rhenium in P6₃/mmc, Cu impurity by r2SCAN (remark: this method missed its lab check on differences between solutes) => equilibrium Ea for diffusion via vacancies, from the ground-state site 4.92 eV
Ir in Fm-3m, dissolved Mo by optB86b-vdW on r²SCAN geometries (remark: the same calculation in r2SCAN missed its lab check on differences between solutes; this route is in doubt) => equilibrium Ea for diffusion via vacancies, from the ground-state site 4.66 eV